compound & space group & case & method & remark & result & experimental value \\
\hline
Al1 Cu1 & #166 & neutral Al on the Cu site, 32-atom cell, Cu-rich & DFT-r2SCAN & doubtful: it includes the strain energy of another functional's geometry & E$_{form}$ 0.4 eV & - \\
Mo1 Re1 S2 Te2 & #44 & neutral Re vacancy, 24-atom cell & optB88-vdW & - & electronic DOS in a window of about ±0.4 eV centered on the Fermi energy 0.414 states/eV per atom & - \\
Hf4CN & Cmmm & (010) surface, 7.6 Å film & DFT-PBE & - & work function Φ 3.4 eV & - \\
Be1 Li1 P1 & #129 & (100) slab, 9.0 Å film & PBE+D3(BJ) & doubtful: it includes the strain energy of another functional's geometry & surface energy 1.1 J/m² & - \\
FeB4 & Pnnm & (010) surface, 7.9 Å film & DFT-PBEsol & doubtful & mean nearest-neighbour distance 1.739 Å; slab thickness d between the centres of the outermost atoms 7.307 Å; minimum distance between any two atoms 1.627 Å & - \\
rutile-type ZrO2 & P42/mnm & - & DFT-PBEsol & - & unit cell dimension a 4.851 Å; c 3.240 Å & - \\
Ge1 I4 Sn1 & - & sheet & DFT-PBE & - & electron affinity χ 4.0 eV & - \\
Al1 As3 Ga1 In2 Sb1 & #6 & neutral Sb vacancy, 32-atom cell & DFT-PBEsol & doubtful & net spin magnetic moment per cell 0.493 μ_B; largest local magnetic moment (spin contribution) 0.071 μ_B & - \\
AgCuSn & I4/mmm & - & DFT-r2SCAN & - & average volume per atom 18 Å³/atom & - \\
LuGaO3 & C2/m & (001) surface, 17.9 Å film & rev-vdW-DF2 & doubtful: it includes the strain energy of another functional's geometry & surface energy 1.9 J/m² & - \\
IrAsI & P3m1 & sheet, 4 layers & PBE+D3(BJ) & - & electronic DOS in a window of about ±0.2 eV centered on the Fermi energy 0.537 states/eV per atom & - \\
Ga8 S1 Se7 & #1 & neutral Ga vacancy (site 3 of 8), 32-atom cell, from the pure elements & PET-MAD-S 1.6 (machine-learned potential) & doubtful: it includes the strain energy of another functional's geometry & E$_{form}$ 2.3 eV & - \\
RuAsN & Pmn21 & - & DFT-PBEsol & doubtful & electronic DOS in a window of about ±0.2 eV centered on the Fermi energy 0.108 states/eV per atom & - \\
Ga1 In1 S1 Se1 & #8 & sheet, 1 layer & PBE+D3(BJ) & - & ΔH$_{f}$ -0.5 eV/atom & - \\
As2 Cu2 Sr1 & #139 & - & DFT-r2SCAN & - & electronic DOS in a window of about ±0.4 eV centered on the Fermi energy 0.336 states/eV per atom & - \\
GaAlPSb & R3m & (11-20) surface, 6.3 Å film & DFT-r2SCAN & - & surface energy 0.7 J/m² & - \\
O3 W1 & #221 & substitutional N impurity at the O site, 8.33% N & DFT-r2SCAN & - & net spin magnetic moment per cell 1 μ_B & - \\
Al2 Ga1 In2 P5 & #8 & - & DFT-PBEsol & - & average volume per atom 22 Å³/atom & - \\
rocksalt CdS & - & - & DFT (LDA) & - & G$_{H}$ 42.87 GPa; Hill Young's modulus E$_{H}$ 112.6 GPa; second-order elastic constant C$_{11}$ 186.7 GPa; second-order elastic constant C$_{12}$ 57.63 GPa; second-order elastic constant C$_{44}$ 32.43 GPa; Poisson's ratio (Voigt–Reuss–Hill average) 0.314 & CdS (P63mc): Young's modulus = 45 GPa; CdS (hexagonal, P63mc): shear modulus = 15 GPa (293 K, polycrystal average from single-crystal data), Poisson's ratio = 0.38 (293 K, polycrystal average from single-crystal data) \\
Co & #225 & (111) slab, 6.1 Å film & WC & doubtful: it includes the strain energy of another functional's geometry & surface energy 2.5 J/m² & Co (Fm-3m): mean surface energy = 2.282 J/m² (high temperature, near melting point) \\
C6 Si5 Sn1 & #157 & (10$\bar{1}$0) slab, 14.3 Å film & DFT-PBE & - & surface energy 2.4 J/m² & - \\
marcasite-type RuSb$_{2}$ & #58 & substitutional Fe impurity at the Ru site, 1 in 8 & DFT-PBEsol & - & unit cell dimension a 5.936 Å; b 6.636 Å; c 3.169 Å; mean distance between the dopant and its 6 nearest neighbours 2.578 Å; atomic volume change ΔΩ/Ω$_{0}$ -0.922 % & - \\
As5 In6 N1 & #157 & substitutional Sn impurity at the In site (site 2 of 3), 1 in 18 & DFT-PBEsol & - & calculated occupied-unoccupied gap 0.000 eV & - \\
Mg2 O5 Zn3 & #166 & substitutional Cu impurity at the Zn site (site 1 of 2), 16.7% Cu & PBE+U+D3(BJ) & - & net spin magnetic moment per cell 1 μ_B; largest local magnetic moment (spin contribution) 0.625 μ_B & - \\
N4 Ti3 Zr1 & #65 & - & DFT-PBEsol & doubtful: it includes the strain energy of another functional's geometry & ΔH$_{f}$ -1.9 eV/atom & - \\
Hf1 S2 Se4 Zr2 & #156 & substitutional Bi impurity at the Se site (site 3 of 4), 1 in 16 & PBE+D3(BJ) & - & unit cell dimension a 3.683 Å; c 18.08 Å; mean distance between the dopant and its 3 nearest neighbours 3.053 Å; atomic volume change ΔΩ/Ω$_{0}$ 0.586 % & - \\
Al3 Ga2 P5 & #44 & neutral Ga on the Al site (site 1 of 2), 30-atom cell, from the pure elements & PET-MAD-S 1.6+D3(BJ) (machine-learned potential) & - & E$_{form}$ 0.4 eV & - \\
Hg1 In1 & #166 & (11$\bar{2}$0) slab, 7.4 Å film & PBE+D3 & - & electronic DOS in a window of about ±0.2 eV centered on the Fermi energy 0.473 states/eV per atom & - \\
Cl9 Cs3 P2 & #164 & - & PBEsol+D3(BJ) & - & calculated electronic band gap 2.1 eV & - \\
Li3 Zn1 & #225 & - & rSCAN & - & electronic DOS in a window of about ±0.4 eV centered on the Fermi energy 0.403 states/eV per atom & - \\
NiO & Fm-3m & (001) surface, 8.4 Å film & DFT-PBE & not the ground state & work function Φ 4.4 eV & NiO (NaCl type, Fm-3m): work function = 5.55 eV \\
Ge1 S1 Se1 & #156 & sheet, 1 layer & PBE+D3(BJ) & - & cleaving energy 0.4 J/m² & - \\